Simulation summary

At the PBEsol level, Hf2VTiSi4 [Pm] shows a ⟨d⟩ from the V site to its 7 NNs of 2.622 Å.